First-principles data

hybrid DFT (HSE06) predicts that CuRuMo2 (Fm-3m, #225) has a lowest zone-centre optic mode frequency (negative when imaginary) of -144.0 1/cm.
PET-OMat-S+D3(BJ) (machine-learned potential) predicts that CsCl-type potassium hydride (+2.4% isotropic strain within the (001) plane) (remark: without LO-TO splitting) has an ω_max(Γ) of 406 1/cm.
PET-MAD-S 1.6 (machine-learned potential) gives GaKSi (P-6m2, #187) a lowest zone-centre optic mode frequency (negative when imaginary) of 107.6 1/cm, an average κ_L at 300 K of 9.220 W/(m K), a lattice thermal conductivity perpendicular to the c axis at 300 K of 12.31 W/(m K), a κ_L,c(300 K) of 3.033 W/(m K) and an orientation-averaged phonon thermal conductivity at 300 K for isotopically pure material of 9.770 W/(m K).
DFT (r2SCAN) gives ordered Ga0.8Al0.2 (C2/m, #12) (remark: without LO-TO splitting) an ω_max(Γ) of 214 1/cm.
rSCAN predicts that PdAl (P213) has a theoretical band gap E_g of 0.0 eV.
hybrid DFT (HSE06) gives AlMnCr (I4mm, #107) a C13 of 143.9 GPa, a C33 of 342.8 GPa, a C44 of 147.2 GPa, a Hill-averaged Poisson ratio of 0.225, a speed of sound (longitudinal, polycrystalline) of 8.047 km s⁻¹ and an isotropic aggregate V_S of 4.796 km s⁻¹.
PET-OMat-S (machine-learned potential) gives GaZnNiLa (R3m, #160) (remark: without LO-TO splitting) an ω_max(Γ) of 199 1/cm.
HISS predicts that NiMoAlTi (Cmm2, #35) has an average volume per atom of 14 Å3/atom.
DFT-PBEsol gives HgCdMg2Se4 (I-42m, #121) an average volume per atom of 27 Å3/atom.
DFT-PBEsol gives ZnCd5SeS3Te2 (Cm, #8) an E_f of -0.5 eV atom⁻¹.
hybrid DFT (HSE06) gives SnHgCd2S4 (Pmm2, #25) (at the lattice parameters of Cd2HgZnS4) a ⟨d_NN⟩ of 2.474 Å and a mean Sn-site bond distance (CN = 4) of 2.666 Å.
r2SCAN+D3(BJ) gives gray selenium ([0001]–[1-100] shear strain: +1.12%) (remark: doubtful: two programs disagree under rev-vdW-DF2) a ⟨d_NN⟩ of 2.383 Å, a shortest Se–neighbor distance in the first coordination shell of 2.383 Å and a longest Se bond length in the first coordination shell of 2.384 Å.
optB88-vdW predicts that Zr2HfBC (C2/c, #15) has an average volume per atom of 16 Å3/atom.
DFT (r2SCAN) gives SnLaO (P4/nmm, #129) an average volume per atom of 23 Å3/atom.
DFT (r2SCAN) gives WVNb (P3m1, #156) a crystal density of 11.57 g/cc, a ⟨d_NN⟩ of 2.718 Å, an a-axis length of 4.435 Å, a cell parameter along the c axis of 2.762 Å and a mean Nb-site bond distance (CN = 14) of 2.912 Å.
DFT (r2SCAN) predicts that InAl2NP2 (Imm2) (at 4 GPa) has an a-axis length of 3.722 Å, a unit cell dimension b of 10.94 Å, a cell parameter along the c axis of 5.191 Å, a crystal density of 3.844 g/cc, a ⟨d_NN⟩ of 2.075 Å and a shortest In–neighbor distance in the first coordination shell of 2.229 Å.
r2SCAN+SOC predicts that TlPbCsCl6 (P312, #149) (+2% isotropic strain within the (11-20) plane) has an average volume per atom of 39 Å3/atom.
DD-r2SCANH+SOC gives BiTaO5 (P4/n, #85) a theoretical band gap E_g of 2.2 eV.
PBE0 gives AuSbS2 (Pm, #6) a theoretical band gap E_g of 2.0 eV.
r2SCAN+D3(BJ) gives GaInTe3 (Cmc21, #36) a longest Te bond length in the first coordination shell of 3.026 Å.
MACE-MPA-0+D3(BJ) (machine-learned potential) gives monoclinic fergusonite lutetium niobate (under uniaxial strain of +1.6% in the [100] direction) an energy relative to the unstrained structure of 1.605 meV atom⁻¹ and a uniaxial normal stress (compression negative) of 2.554 GPa.
PET-OMat-S (machine-learned potential) predicts that La2Si2Te (R-3m, #166) has a K_0 of 62 GPa.
DFT (r2SCAN) gives cubic perovskite strontium metasilicate (at 10 GPa) (remark: without LO-TO splitting) an ω_max(Γ) of 686 1/cm.
DFT-PBEsol gives Cu2ZnSnS4 (CZTS) (I-4, #82) (uniaxial ε_[001] = +3%, ε_⊥ = 0) an energy relative to the unstrained structure of 5.593 meV atom⁻¹ and a uniaxial normal stress (compression negative) of 3.030 GPa.
DFT (r2SCAN) gives Zn4Mn2MgO7 (R3m, #160) (remark: not the ground state) a magnetization M of 0.7 μ_B/atom.
DFT (r2SCAN) predicts that ordered Sc0.5Al0.5N (P-4m2, #115) (at 8 GPa) has an average volume per atom of 12 Å3/atom.
DFT-PBEsol predicts that K4SiGeAs4 (I222) has a K_0 of 22 GPa.
WC predicts that InGaAsSb (I212121) has an E_f of -0.2 eV atom⁻¹.
DFT (r2SCAN) predicts that Ga2ZnSiN4 (Pmm2, #25) (remark: without LO-TO splitting) has an ω_max(Γ) of 882 1/cm.
HSEsol+SOC predicts that AlZnRhIr (F-43m, #216) (-1.6% isotropic strain within the (110) plane) has an average DOS within approximately ±0.2 eV of the Fermi level of 0.185 states/eV per atom, an average band velocity magnitude at E_F of 11.71 10⁵ m/s, an energy relative to the unstrained structure of 10.18 meV atom⁻¹ and a mean in-plane stress (negative in compression) of -8.124 GPa.
DFT (LDA) predicts that CdHg2MnS4 (Cm) (remark: not the ground state) has an average DOS within approximately ±0.2 eV of the Fermi level of 0.042 states/eV per atom, a spin polarization near the Fermi level of 78.53 % and a max. atomic spin moment m_s of 4.538 μ_B.
DFT (r2SCAN) gives Ir2CuPtAl4 (C222) an E_f of -0.8 eV atom⁻¹.